Computed values

PBEsol predicts that an Ir_Ga× center in SrRuIrGa₂ [I4̄m2, #119] (25-atom cell, from the pure elements) has a ΔE_f of 1.55 eV.